Relaxed structures from a DFT study of interstitial Li in B4C (Cm)

They can include metastable forms and reference structures, such as a clean host or a free molecule. Learned potentials proposed many of the starting structures, and made any amorphous part.

A periodic cell (B252C63Li, atomic moments summing to 0.6 μB), relaxed in r2SCAN with forces of up to 0.19 eV/Å left:
316
Lattice="1.4589 0 13.2618 -10.6971 -8.391 -4.4211 10.6971 -8.391 4.4211" pbc="T T T"
B -8.314 -9.29 -3.07
B -8.317 -7.489 -3.069
B -5.373 -9.763 -2.143
B -5.379 -7.016 -2.14
B -4.497 -11.185 -1.625
B -8.876 -8.388 -1.623
B -4.506 -5.593 -1.628
B -6.293 -11.187 -1.514
B -6.302 -5.593 -1.509
C -5.246 -8.391 -1.314
B -2.214 -5.6 -0.853
B -2.212 -11.183 -0.84
B -6.588 -8.387 -0.835
C -3.55 -11.184 -0.334
C -7.928 -8.389 -0.333
C -3.553 -5.592 -0.343
C -2.64 -13.982 -0.02
B -0.003 -11.186 0.007
B -4.375 -8.389 0.005
C -2.64 -8.388 -0.019
C -2.652 -2.785 -0.04
B 0.87 -15.344 0.532
B 0.869 -12.623 0.532
B -3.501 -12.545 0.529
B -3.499 -9.823 0.529
B 0.873 -9.751 0.532
B -7.875 -9.748 0.531
B -7.878 -7.028 0.534
B -3.503 -6.951 0.529
B 0.886 -7.035 0.522
B -3.524 -4.228 0.506
B 0.903 -4.151 0.514
B 0.873 -1.435 0.53
B -1.993 -14.882 1.349
B -6.366 -10.283 1.349
B -1.991 -9.286 1.349
B 2.403 -6.494 1.332
B 2.407 -4.691 1.338
B -2.005 -3.662 1.284
B -2 -1.876 1.338
B -0.572 -15.872 1.438
B -1.993 -13.082 1.35
B -0.572 -12.094 1.439
B 2.38 -12.088 1.351
B -0.572 -10.277 1.439
B 2.382 -10.287 1.352
B -4.943 -9.297 1.437
B -4.949 -7.482 1.437
B -1.99 -7.486 1.35
B -6.368 -6.49 1.357
B -0.552 -6.501 1.432
B -0.526 -4.674 1.378
B -0.571 -0.905 1.436
B -3.491 -4.205 2.247
B 0.944 -15.357 2.28
B -3.429 -12.558 2.278
B 0.943 -12.61 2.28
B 5.318 -12.561 2.276
B -7.804 -9.762 2.28
B -3.428 -9.808 2.279
B 0.945 -9.766 2.281
B 5.32 -9.81 2.271
B -7.805 -7.012 2.283
B -3.441 -6.967 2.272
B 0.976 -7.026 2.267
B 5.326 -6.966 2.273
B 0.974 -4.166 2.271
B 5.328 -4.217 2.276
B 0.946 -1.419 2.279
B -2.555 -13.982 2.795
B 1.819 -11.188 2.798
B -2.553 -8.383 2.795
B 6.197 -8.388 2.789
B 1.866 -5.594 2.78
B -2.578 -2.777 2.772
B 0.022 -11.186 2.909
B -4.354 -8.386 2.91
B 4.4 -8.388 2.903
B 0.12 -5.625 2.929
Li -1.656 -4.687 3.009
C 1.073 -13.984 3.106
C -3.299 -11.184 3.104
C 5.442 -11.182 3.095
C -7.677 -8.39 3.107
C 1.071 -8.39 3.105
C -3.356 -5.584 3.06
C 5.463 -5.592 3.098
C 1.081 -2.796 3.107
B -0.268 -13.981 3.586
B -4.641 -11.182 3.582
B 4.1 -11.189 3.576
B -9.02 -8.387 3.579
B -0.273 -8.386 3.589
B 8.483 -8.382 3.572
B 4.126 -5.592 3.584
B -0.252 -2.764 3.61
B -4.61 -5.589 3.769
C -1.609 -13.985 4.087
C -5.98 -11.187 4.087
C 2.765 -11.189 4.089
C -1.611 -8.372 4.094
C 7.145 -8.382 4.079
C -6.012 -5.595 4.114
C 2.787 -5.593 4.087
C -1.612 -2.833 4.075
B 1.941 -13.986 4.429
C 3.676 -13.984 4.406
B -2.43 -11.182 4.426
C -0.699 -11.183 4.402
B 6.309 -11.178 4.411
B -6.811 -8.39 4.432
C -5.08 -8.39 4.406
B 1.943 -8.39 4.427
C 3.677 -8.389 4.397
B 10.696 -8.389 4.425
C -0.575 -5.617 4.449
B 6.325 -5.59 4.424
B 1.954 -2.797 4.429
C 3.683 -2.795 4.402
B -2.648 -5.608 4.495
B -1.558 -12.621 4.95
B 2.817 -9.827 4.949
B 7.19 -9.739 4.937
B -1.583 -6.985 4.934
B 2.82 -6.955 4.95
B 7.195 -7.025 4.948
B 2.814 -12.55 4.954
B -5.936 -9.827 4.952
B -1.561 -9.741 4.953
B -5.955 -6.95 4.968
B -1.593 -4.206 4.982
B 2.825 -4.232 4.952
B -0.049 -15.886 5.765
B 4.321 -13.086 5.775
B -0.049 -12.086 5.769
B 5.728 -12.082 5.841
B -0.05 -10.284 5.77
B 5.742 -10.267 5.844
B -4.431 -9.295 5.776
B 4.324 -9.286 5.763
B -4.444 -7.501 5.786
B 4.329 -7.489 5.769
B -0.032 -6.496 5.787
B -0.029 -4.702 5.794
B 4.333 -3.692 5.77
B -0.049 -0.907 5.765
B 1.373 -14.895 5.859
B 1.37 -13.078 5.86
B -3.001 -12.095 5.857
B -3.003 -10.276 5.861
B -7.382 -9.306 5.862
B 1.376 -9.301 5.859
B -7.39 -7.491 5.869
B 1.379 -7.486 5.868
B -3.033 -6.52 5.894
B 5.751 -6.5 5.855
B -3.041 -4.686 5.909
B 5.752 -4.682 5.856
B 1.382 -3.704 5.868
B 1.379 -1.889 5.859
B -1.484 -12.609 6.697
B 2.888 -12.565 6.704
B -5.867 -9.818 6.701
B -1.484 -9.763 6.702
B 2.892 -9.814 6.698
B 7.254 -9.752 6.688
B -5.874 -6.972 6.712
B -1.482 -7.019 6.702
B 2.896 -6.968 6.699
B 7.266 -7.012 6.697
B -1.481 -4.176 6.711
B 2.9 -4.218 6.7
B 3.771 -13.984 7.231
B -0.61 -11.186 7.216
B -4.997 -8.397 7.226
B 3.769 -8.391 7.214
B -0.607 -5.601 7.229
B 3.771 -2.793 7.217
B 1.968 -13.985 7.329
B -2.406 -11.187 7.329
B 6.323 -11.176 7.319
B -6.79 -8.398 7.336
B 1.974 -8.393 7.332
B 10.72 -8.39 7.329
B -2.425 -5.6 7.343
B 6.345 -5.591 7.327
B 1.975 -2.796 7.331
C -1.354 -13.988 7.519
C -5.724 -11.193 7.524
C 3.017 -11.187 7.526
C -1.35 -8.392 7.529
C 7.392 -8.388 7.522
C -5.743 -5.593 7.535
C 3.02 -5.593 7.52
C -1.353 -2.797 7.527
B 1.675 -11.189 8
B -2.697 -8.382 7.995
B 6.051 -8.385 8.005
B 1.664 -5.595 7.97
C 0.337 -11.188 8.508
C -4.037 -8.389 8.506
C 4.713 -8.391 8.507
C 0.34 -5.597 8.518
B -0.487 -13.985 8.844
C 1.245 -13.985 8.822
B -4.855 -11.185 8.844
C -3.124 -11.185 8.821
C 5.612 -11.185 8.822
C -7.508 -8.392 8.826
B -0.484 -8.392 8.848
C 1.25 -8.39 8.825
B 8.265 -8.397 8.841
C 9.997 -8.395 8.818
C -3.135 -5.597 8.828
B 3.886 -5.593 8.843
C 5.624 -5.593 8.818
B -0.484 -2.797 8.845
C 1.249 -2.798 8.822
B 3.881 -11.188 8.852
B -4.87 -5.595 8.851
B 0.385 -15.421 9.369
B -3.981 -12.621 9.367
B 4.742 -12.629 9.386
B 0.386 -12.549 9.37
B 0.388 -9.827 9.372
B 4.758 -9.751 9.372
B 9.136 -9.84 9.367
B -3.985 -9.747 9.37
B -3.993 -7.031 9.373
B 0.388 -6.954 9.374
B 4.763 -7.028 9.367
B 9.138 -6.957 9.368
B -3.994 -4.158 9.37
B 0.388 -4.236 9.371
B 4.764 -4.158 9.367
B 0.389 -1.361 9.368
B 1.892 -14.886 10.193
B 1.892 -13.084 10.193
B -2.476 -12.084 10.189
B 6.253 -12.083 10.208
B -2.477 -10.284 10.19
B 6.263 -10.287 10.193
B 1.895 -9.289 10.192
B 1.897 -7.49 10.192
B -2.483 -6.495 10.192
B 6.275 -6.494 10.185
B -2.483 -4.694 10.19
B 6.275 -4.693 10.186
B 1.897 -3.698 10.19
B 1.895 -1.898 10.189
B -1.058 -14.893 10.277
B -1.058 -13.076 10.277
B 3.307 -12.089 10.289
B -5.43 -10.278 10.277
B 3.313 -10.274 10.284
B -1.055 -9.298 10.28
B 7.693 -9.307 10.275
B -1.057 -7.482 10.281
B 7.695 -7.487 10.274
B -5.436 -6.502 10.282
B 3.32 -6.502 10.276
B 3.321 -4.684 10.276
B -1.057 -3.706 10.277
B -1.056 -1.887 10.275
B 0.456 -15.406 11.119
B 0.457 -12.562 11.119
B 4.822 -12.607 11.132
B 0.46 -9.814 11.12
B 4.829 -9.76 11.12
B 9.212 -9.82 11.117
B 0.46 -6.97 11.12
B 4.84 -7.015 11.114
B 9.213 -6.972 11.116
B 0.459 -4.219 11.118
B 4.84 -4.172 11.115
B 0.46 -1.372 11.117
B 1.33 -13.984 11.638
B 5.7 -11.181 11.644
B 1.335 -8.391 11.638
B 10.087 -8.396 11.633
B 5.716 -5.593 11.632
B 1.334 -2.796 11.634
B -0.465 -13.983 11.749
B 8.291 -8.396 11.745
B 3.922 -5.594 11.741
B -0.463 -2.793 11.739
B 3.907 -11.181 11.757
B -0.462 -8.392 11.752
C 0.59 -11.188 11.946
C 4.969 -8.385 11.942
C 0.593 -5.594 11.945
B 3.613 -13.984 12.431
B 7.998 -11.194 12.417
B 3.625 -8.396 12.411
B 8.001 -5.59 12.417
B 3.628 -2.784 12.405
C 2.274 -13.984 12.932
C 6.659 -11.189 12.926
C 2.288 -8.394 12.926
C 11.034 -8.392 12.925
C 6.663 -5.592 12.924
C 2.291 -2.79 12.919
C 3.189 -11.185 13.247
C 7.572 -8.392 13.238
B 1.48 -5.599 13.25
C 3.21 -5.595 13.231
B 5.839 -8.39 13.261
B 6.71 -9.827 13.786
B 6.714 -6.954 13.785
B 8.219 -9.291 14.606
B 8.219 -7.491 14.606
B 5.26 -13.076 14.703
B 5.265 -9.297 14.694
B 5.274 -7.482 14.691
B 5.277 -3.702 14.695
C 11.287 -8.39 16.366

A periodic cell (B96C24Li, charge +1), relaxed in r2SCAN with forces of up to 0.10 eV/Å left:
121
Lattice="-4.8622 0 8.8409 -8.7521 -5.594 -0.0004 8.7521 -5.594 0.0004" pbc="T T T"
B 0.005 -5.604 0.001
B -4.365 -2.804 0.01
B 4.378 -2.806 0.004
B 0.038 -0.031 0.021
B -3.495 -6.954 0.531
B 0.886 -7.036 0.527
B 5.257 -6.963 0.537
B -3.49 -4.238 0.535
B 0.88 -4.169 0.528
B 5.253 -4.249 0.535
B 0.898 -1.459 0.539
B 0.934 -9.778 0.555
B 2.391 -6.507 1.349
B 2.388 -4.707 1.345
B -2.019 -9.318 1.44
B -4.934 -7.487 1.437
B -1.99 -7.501 1.359
B 3.816 -7.488 1.443
B -6.351 -6.506 1.358
B -0.562 -6.513 1.438
B -6.339 -4.707 1.367
B -0.563 -4.695 1.435
B -4.928 -3.707 1.447
B -1.983 -3.705 1.355
B 3.807 -3.711 1.437
B -1.983 -1.907 1.355
B -0.545 -10.319 1.511
B -0.552 -0.927 1.453
B -3.423 -6.968 2.281
B 0.954 -7.027 2.276
B 5.332 -6.973 2.284
B -7.78 -4.179 2.304
B -3.417 -4.222 2.283
B 0.953 -4.183 2.274
B 5.307 -4.229 2.296
B 0.964 -1.436 2.285
B -2.557 -8.389 2.816
B -6.908 -5.602 2.805
B 1.827 -5.603 2.791
B -2.543 -2.8 2.802
B -4.351 -8.388 2.903
B -8.701 -5.613 2.936
B 0.033 -5.602 2.909
B -4.339 -2.799 2.919
C 1.086 -8.396 3.112
C -3.285 -5.598 3.103
C 5.459 -5.601 3.113
C 1.082 -2.81 3.096
B -0.254 -8.382 3.598
B -4.624 -5.579 3.584
B 4.114 -5.616 3.581
B -0.26 -2.807 3.578
C -1.597 -8.392 4.093
C -5.963 -5.582 4.088
C 2.773 -5.598 4.08
C -1.595 -2.796 4.091
C -5.069 -8.384 4.38
B -11.171 -5.599 4.429
C -9.439 -5.597 4.41
B -2.416 -5.595 4.423
C -0.689 -5.596 4.4
B -6.795 -2.794 4.432
C -5.066 -2.791 4.408
B 1.952 -2.796 4.408
B -5.924 -6.945 4.931
B 2.829 -4.232 4.92
B -1.546 -9.752 4.954
B -1.547 -7.031 4.952
B 2.825 -6.949 4.956
B -5.924 -4.228 4.957
B -1.547 -4.157 4.95
B -1.547 -1.44 4.955
B -4.408 -9.287 5.735
B -4.41 -7.479 5.737
B -7.372 -7.466 5.826
B -8.795 -6.49 5.769
B -0.042 -6.496 5.773
B -8.79 -4.692 5.776
B -0.04 -4.698 5.766
B -4.415 -3.692 5.776
B 1.381 -3.701 5.836
B -4.414 -1.892 5.776
B -2.989 -10.28 5.856
B 1.383 -7.476 5.864
B -2.989 -6.495 5.853
B -2.991 -4.681 5.856
B -7.368 -3.699 5.867
B -2.989 -0.907 5.865
B 2.904 -4.212 6.643
B -1.477 -9.765 6.704
B -1.48 -7.018 6.699
B 2.9 -6.959 6.708
B -5.852 -6.948 6.672
B -5.851 -4.213 6.702
B -1.476 -4.172 6.699
B -1.473 -1.424 6.702
B -4.949 -8.36 7.149
B -9.35 -5.594 7.221
B -0.608 -5.596 7.217
B -4.977 -2.791 7.224
B -6.809 -8.352 7.265
B -11.143 -5.598 7.334
B -2.401 -5.597 7.329
B -6.773 -2.796 7.341
C -1.341 -8.39 7.529
C -5.724 -5.594 7.517
C 3.027 -5.562 7.54
C -1.345 -2.8 7.523
B -2.685 -8.405 7.988
B 1.662 -5.672 7.969
B -7.065 -5.577 8.002
B -2.69 -2.81 7.991
C -4.027 -8.403 8.497
C -8.402 -5.597 8.512
C 0.34 -5.606 8.508
C -4.025 -2.806 8.51
Li -5.772 -9.35 8.659
C -7.526 -8.378 8.809
C -11.856 -5.61 8.831
C -3.123 -5.603 8.817
C -7.496 -2.801 8.828

A periodic cell (B96C24Li, charge +1), relaxed in r2SCAN with forces of up to 0.25 eV/Å left:
121
Lattice="-4.8622 0 8.8409 -8.7521 -5.594 -0.0004 8.7521 -5.594 0.0004" pbc="T T T"
B 0.881 -9.751 0.519
B 0.883 -7.03 0.518
B 5.248 -6.955 0.523
B -3.453 -6.944 0.498
B -3.503 -4.232 0.521
B 0.863 -4.153 0.522
B 5.301 -4.245 0.498
B 0.865 -1.441 0.522
B -1.961 -9.291 1.33
B -1.96 -7.493 1.329
B -6.365 -6.492 1.341
B 2.385 -6.49 1.347
B -6.366 -4.699 1.346
B 2.388 -4.695 1.34
B -2 -3.698 1.349
B -2 -1.898 1.348
B -0.555 -10.275 1.423
B -4.859 -7.452 1.377
B 3.802 -7.479 1.426
B -0.556 -6.504 1.425
B -0.581 -4.691 1.424
B -4.95 -3.704 1.428
B 3.893 -3.732 1.382
B -0.581 -0.899 1.427
B 0.949 -9.762 2.271
B -3.384 -6.956 2.257
B 0.95 -7.018 2.268
B 5.312 -6.966 2.271
B -3.44 -4.219 2.269
B 0.898 -4.184 2.286
B 5.369 -4.231 2.257
B 0.895 -1.407 2.286
Li 2.529 -2.784 2.422
B -2.51 -8.39 2.778
B -6.935 -5.591 2.795
B 1.818 -5.594 2.794
B -2.585 -2.796 2.79
B -4.262 -8.391 2.888
B -8.736 -5.581 2.905
B 0.017 -5.606 2.905
B -4.369 -2.796 2.899
C 1.082 -8.389 3.092
C -3.302 -5.595 3.094
C 5.451 -5.591 3.096
C 0.935 -2.797 3.157
B -0.252 -8.389 3.589
B -4.642 -5.576 3.583
B 4.11 -5.609 3.584
B -0.393 -2.795 3.637
C -1.594 -8.39 4.085
C -5.985 -5.593 4.081
C 2.766 -5.592 4.081
C -1.71 -2.795 4.121
C -5.084 -8.39 4.372
B 1.942 -8.391 4.42
C -9.459 -5.593 4.394
B -2.437 -5.598 4.421
C -0.707 -5.593 4.394
B 6.315 -5.592 4.422
C -5.082 -2.795 4.393
B 1.884 -2.798 4.464
B -1.562 -9.751 4.945
B -5.947 -6.95 4.944
B -1.561 -7.03 4.944
B 2.811 -6.955 4.947
B -5.939 -4.231 4.945
B 2.807 -4.237 4.943
B -1.58 -4.163 4.957
B -1.579 -1.43 4.958
B -4.429 -7.491 5.75
B -3.007 -10.275 5.85
B -4.429 -9.293 5.751
B -8.812 -6.496 5.768
B -0.055 -6.493 5.763
B -8.807 -4.697 5.762
B -0.059 -4.694 5.766
B -4.431 -3.698 5.764
B -4.431 -1.897 5.763
B -7.385 -7.474 5.869
B 1.368 -7.48 5.853
B -3.006 -6.502 5.852
B -3.013 -4.69 5.859
B -7.384 -3.704 5.854
B 1.367 -3.71 5.872
B -3.014 -0.899 5.862
B -1.49 -9.762 6.694
B -5.857 -6.965 6.69
B -1.489 -7.017 6.692
B 2.887 -6.968 6.694
B -5.865 -4.218 6.691
B -1.493 -4.173 6.697
B 2.896 -4.22 6.688
B -1.494 -1.418 6.697
B -4.979 -8.389 7.201
B -9.367 -5.591 7.211
B -0.614 -5.594 7.211
B -4.991 -2.796 7.21
B -6.765 -8.39 7.32
B -11.162 -5.592 7.327
B -2.409 -5.594 7.327
B -6.786 -2.797 7.328
C -1.345 -8.389 7.513
C -5.72 -5.594 7.512
C 3.033 -5.59 7.512
C -1.349 -2.796 7.518
B -2.688 -8.39 7.982
B -7.067 -5.568 7.971
B 1.686 -5.617 7.971
B -2.701 -2.796 7.968
C -4.026 -8.39 8.492
C -8.402 -5.582 8.487
C 0.351 -5.604 8.487
C -4.035 -2.796 8.498
B -9.194 -8.393 8.807
C -7.472 -8.39 8.8
B -0.487 -8.391 8.837
C -11.882 -5.601 8.816
B -4.86 -5.597 8.835
C -3.13 -5.585 8.815
C -7.507 -2.795 8.819
B -4.859 0 8.835

A periodic cell (B96C24Li, charge +1), relaxed in HSE06:
121
Lattice="-4.8622 0 8.8409 -8.7521 -5.594 -0.0004 8.7521 -5.594 0.0004" pbc="T T T"
B 0.879 -9.741 0.511
B -3.478 -6.951 0.506
B 0.878 -7.04 0.511
B 5.256 -6.955 0.52
B -3.496 -4.231 0.519
B 0.86 -4.201 0.5
B 5.273 -4.237 0.507
B 0.86 -1.392 0.5
B -1.987 -9.288 1.334
B -1.985 -7.499 1.331
B 2.384 -6.526 1.343
B -6.357 -6.423 1.33
B 2.396 -4.769 1.327
B -6.366 -4.666 1.34
B -1.993 -3.699 1.337
B -1.991 -1.899 1.336
B -0.564 -10.262 1.422
B 3.819 -7.486 1.43
B -4.894 -7.449 1.419
B -0.566 -6.514 1.424
B -0.576 -4.701 1.42
B -4.934 -3.696 1.431
B 3.857 -3.733 1.422
Li 2.092 -2.796 1.4
B -0.577 -0.887 1.422
B 0.947 -9.751 2.268
B -7.832 -6.97 2.275
B -3.409 -6.962 2.266
B 0.945 -7.029 2.268
B 5.332 -6.967 2.27
B -3.422 -4.219 2.268
B 0.921 -4.215 2.275
B 5.34 -4.223 2.267
B -2.542 -8.39 2.783
B -6.927 -5.568 2.791
B 1.825 -5.617 2.791
B -2.544 -2.796 2.786
B -4.331 -8.388 2.902
B -8.731 -5.573 2.901
B 0.021 -5.61 2.901
B -4.338 -2.796 2.904
C 1.082 -8.39 3.1
C -3.289 -5.594 3.093
C 5.463 -5.592 3.093
C 1.08 -2.796 3.078
B -0.261 -8.39 3.582
B -4.633 -5.582 3.574
B 4.119 -5.604 3.574
B -0.269 -2.796 3.56
C -1.604 -8.39 4.076
C -5.977 -5.587 4.074
C 2.775 -5.598 4.074
C -1.599 -2.796 4.08
C -5.071 -8.392 4.384
B -11.175 -5.593 4.415
C -9.451 -5.587 4.39
B -2.423 -5.597 4.415
C -0.699 -5.601 4.39
B -6.796 -2.797 4.418
C -5.069 -2.796 4.394
B 1.952 -2.798 4.414
B -1.554 -9.75 4.939
B -5.929 -6.954 4.931
B -1.553 -7.032 4.94
B 2.826 -6.957 4.943
B -5.925 -4.23 4.941
B -1.55 -4.163 4.935
B 2.823 -4.235 4.933
B -1.549 -1.431 4.937
B -4.422 -7.494 5.749
B -0.044 -4.701 5.749
B -2.995 -10.275 5.845
B -4.424 -9.292 5.753
B -7.373 -7.48 5.839
B -8.797 -6.489 5.752
B -2.996 -6.503 5.848
B -0.046 -6.498 5.759
B -8.797 -4.693 5.756
B -2.994 -4.685 5.847
B -4.421 -3.698 5.76
B 1.378 -3.704 5.843
B -4.42 -1.899 5.758
B 1.384 -7.482 5.851
B -7.368 -3.702 5.852
B -2.994 -0.905 5.85
B -1.477 -9.76 6.686
B -5.857 -6.969 6.677
B -1.478 -7.019 6.687
B 2.9 -6.966 6.691
B -5.852 -4.22 6.689
B -1.475 -4.175 6.681
B 2.894 -4.216 6.679
B -1.475 -1.416 6.681
B -4.982 -8.389 7.196
B -9.355 -5.589 7.204
B -0.603 -5.595 7.205
B -4.981 -2.796 7.21
B -6.774 -8.388 7.311
B -11.149 -5.584 7.317
B -2.397 -5.6 7.317
B -6.775 -2.796 7.326
C -1.343 -8.39 7.514
C -5.723 -5.6 7.504
C 3.029 -5.587 7.505
C -1.329 -2.796 7.501
B -2.702 -2.797 7.865
B -2.692 -8.391 7.974
B -7.07 -5.586 7.971
B 1.682 -5.6 7.972
C -4.033 -8.39 8.486
C -8.405 -5.588 8.493
C 0.347 -5.597 8.493
C -4.004 -2.796 8.504
B -4.868 -11.167 8.828
B -9.221 -8.391 8.825
C -7.497 -8.392 8.804
C -11.881 -5.574 8.805
B -4.868 -5.615 8.828
C -3.13 -5.614 8.805
B -9.228 -2.797 8.836
C -7.502 -2.796 8.814

A periodic cell (B96C24Li, net moment 1 μB), relaxed in HSE06:
121
Lattice="-4.8622 0 8.8409 -8.7521 -5.594 -0.0004 8.7521 -5.594 0.0004" pbc="T T T"
B -4.37 -8.389 0
B 0.872 -9.753 0.522
B -3.503 -6.953 0.522
B 0.88 -7.034 0.52
B 5.25 -6.942 0.512
B -3.522 -4.227 0.5
B 0.895 -4.151 0.513
B 5.254 -4.23 0.522
B 0.874 -1.429 0.521
B -1.995 -9.288 1.34
B -1.994 -7.49 1.343
B -6.37 -6.49 1.345
B 2.389 -6.49 1.329
B -6.375 -4.696 1.34
B 2.397 -4.693 1.332
B -2.011 -3.663 1.277
B -2 -1.881 1.329
B -0.571 -10.276 1.427
B -4.946 -7.479 1.429
B 3.807 -7.472 1.416
B -0.556 -6.499 1.434
B -0.531 -4.673 1.379
B -4.965 -3.688 1.416
B 3.815 -3.697 1.429
B -0.572 -0.9 1.428
B -3.487 -4.205 2.24
B 0.945 -9.767 2.27
B -3.439 -6.963 2.267
B 0.97 -7.023 2.264
B 5.313 -6.955 2.261
B 0.969 -4.162 2.268
B 5.326 -4.211 2.27
B 0.947 -1.414 2.269
B -2.551 -8.382 2.788
B -6.926 -5.59 2.795
B 1.858 -5.591 2.779
B -2.576 -2.775 2.766
B -4.35 -8.382 2.904
B -8.728 -5.59 2.895
B 0.111 -5.621 2.926
B -4.371 -2.785 2.89
Li -1.655 -4.66 3.003
C 1.074 -8.391 3.095
C -3.344 -5.579 3.058
C 5.46 -5.588 3.091
C 1.086 -2.792 3.1
B -0.272 -8.388 3.575
B 4.121 -5.583 3.578
B -0.25 -2.75 3.597
B -4.604 -5.602 3.763
C -1.61 -8.377 4.087
C -6.011 -5.596 4.094
C 2.781 -5.592 4.083
C -1.611 -2.826 4.069
B -6.803 -8.39 4.429
C -5.081 -8.391 4.398
C -9.455 -5.593 4.388
C -0.597 -5.614 4.441
B -6.811 -2.801 4.422
C -5.087 -2.796 4.391
B -2.428 -0.001 4.415
B -2.615 -5.612 4.479
B -1.562 -9.748 4.943
B -1.581 -6.992 4.928
B 2.817 -6.958 4.941
B 2.821 -4.231 4.948
B -1.562 -1.443 4.939
B -5.951 -6.945 4.955
B -5.946 -4.242 4.951
B -1.587 -4.199 4.972
B -3.002 -10.28 5.849
B -4.43 -9.289 5.764
B -4.441 -7.496 5.765
B -8.809 -6.502 5.759
B -0.038 -6.494 5.778
B -8.807 -4.7 5.756
B -0.03 -4.707 5.783
B -4.442 -3.698 5.773
B -4.433 -1.903 5.758
B -3.006 -0.912 5.848
B -7.382 -7.49 5.858
B 1.377 -7.481 5.858
B -3.029 -6.512 5.88
B -3.031 -4.685 5.892
B -7.382 -3.702 5.855
B 1.379 -3.708 5.87
B -1.486 -9.768 6.689
B -5.868 -6.969 6.696
B -1.48 -7.016 6.69
B 2.892 -6.964 6.69
B -5.87 -4.218 6.696
B -1.476 -4.174 6.7
B 2.895 -4.222 6.694
B -1.489 -1.427 6.688
B -4.988 -8.392 7.212
B -9.368 -5.598 7.203
B -0.609 -5.596 7.219
B -4.989 -2.793 7.211
B -6.777 -8.39 7.331
B -11.161 -5.596 7.322
B -2.418 -5.597 7.328
B -6.781 -2.791 7.32
C -1.349 -8.393 7.508
C -5.731 -5.594 7.524
C 3.027 -5.594 7.511
C -1.345 -2.796 7.518
B 1.658 -5.587 7.925
B -2.696 -8.389 7.976
B -7.079 -5.6 7.988
B -2.691 -2.788 7.984
C -4.034 -8.391 8.498
C -8.421 -5.593 8.492
C 0.339 -5.588 8.504
C -4.032 -2.789 8.495
C -7.506 -8.391 8.818
B -0.49 -8.384 8.827
C -11.887 -5.593 8.817
B -4.849 -5.598 8.832
C -3.126 -5.596 8.813
B 3.883 -5.592 8.837
C -7.513 -2.782 8.801

A periodic cell (B96C24Li, charge -1), relaxed in HSE06 with forces of up to 0.12 eV/Å left:
121
Lattice="-4.8622 0 8.8409 -8.7521 -5.594 -0.0004 8.7521 -5.594 0.0004" pbc="T T T"
B -4.377 -8.385 0.021
C -2.654 -8.388 0.001
B 0.015 -5.613 0.02
B 5.302 -6.943 0.442
B 0.883 -9.749 0.527
B 0.891 -7.035 0.542
B -3.515 -6.943 0.547
B -3.506 -4.231 0.502
B 0.877 -4.158 0.518
B 5.24 -4.23 0.546
B 0.888 -1.429 0.509
B 3.854 -7.436 1.32
B -6.369 -6.492 1.348
B 2.4 -6.475 1.347
B -6.366 -4.692 1.346
B -1.989 -3.712 1.307
B -1.953 -1.897 1.26
B -0.572 -10.271 1.424
B -2.021 -9.297 1.368
B -4.947 -7.472 1.45
B -2.008 -7.486 1.367
B -0.562 -4.694 1.427
B 2.382 -4.685 1.351
B -4.942 -3.671 1.394
B -0.552 -0.9 1.4
B -0.56 -6.51 1.453
B 3.8 -3.694 1.451
B 5.41 -6.909 2.156
B -3.438 -4.194 2.248
B 0.948 -9.763 2.274
B 0.964 -7.016 2.286
B -3.456 -6.938 2.311
B 0.943 -4.167 2.271
B 5.275 -4.244 2.319
B 0.94 -1.421 2.257
B -2.512 -2.757 2.688
B -4.331 -2.661 2.74
B -2.567 -8.39 2.803
B -6.949 -5.606 2.794
B 1.828 -5.571 2.814
B -4.362 -8.386 2.926
B -8.74 -5.596 2.883
B 0.032 -5.597 2.903
C 1.115 -8.394 3.112
C 5.337 -5.636 3.097
C 1.072 -2.789 3.102
C -3.38 -5.544 3.156
B -0.227 -8.401 3.597
B -0.271 -2.802 3.567
B 3.982 -6.132 3.677
B -4.714 -5.417 3.784
C -1.588 -8.402 4.073
C -6.076 -5.675 4.101
C 2.7 -5.483 4.127
C -1.615 -2.802 4.064
C -4.974 -2.103 4.095
B -6.826 -8.381 4.445
C -5.088 -8.389 4.413
C -9.477 -5.611 4.37
B -2.428 -5.608 4.436
C -0.702 -5.606 4.394
B 6.262 -5.62 4.391
Li -3.467 -3.461 4.358
B -6.628 -2.783 4.363
B -1.572 -9.778 4.916
B -1.549 -7.049 4.942
B 2.808 -4.187 4.938
B -1.564 -1.428 4.936
B -5.951 -6.983 4.965
B 2.695 -6.815 4.95
B -5.883 -4.344 5.002
B -1.532 -4.185 4.961
B -8.798 -4.71 5.713
B -4.408 -1.964 5.686
B -3.011 -10.291 5.84
B -4.436 -9.295 5.764
B -4.434 -7.502 5.774
B -8.806 -6.505 5.756
B -0.04 -6.519 5.762
B -0.035 -4.709 5.764
B -7.328 -3.741 5.798
B -7.383 -7.49 5.882
B 1.386 -7.517 5.854
B -2.984 -6.529 5.869
B -2.974 -4.753 5.95
B -4.476 -3.92 5.922
B 1.375 -3.697 5.874
B -3.006 -0.922 5.871
B -1.479 -9.78 6.659
B -5.869 -6.991 6.715
B -1.469 -7.034 6.689
B -1.457 -4.186 6.713
B 2.893 -4.223 6.694
B -5.849 -1.394 6.671
B -1.482 -1.427 6.686
B -5.911 -4.29 6.752
B -4.986 -8.401 7.221
B -9.357 -5.596 7.191
B -0.582 -5.605 7.206
B -4.977 -2.843 7.178
B -11.149 -5.593 7.315
B -6.769 -2.821 7.298
B -6.786 -8.402 7.35
B -2.366 -5.623 7.357
C -1.345 -8.413 7.485
C 3.055 -5.611 7.506
C -1.345 -2.801 7.524
C -5.745 -5.662 7.582
B -2.687 -8.404 7.977
B -7.085 -5.605 8.026
B 1.711 -5.573 7.959
B -2.698 -2.796 7.982
C -4.021 -8.388 8.505
C -8.438 -5.594 8.498
C 0.374 -5.562 8.473
C -4.038 -2.793 8.487
B -0.463 -8.388 8.788
B -13.595 -5.588 8.828
C -11.87 -5.589 8.814
C -3.121 -5.595 8.832
C -7.489 -2.807 8.767
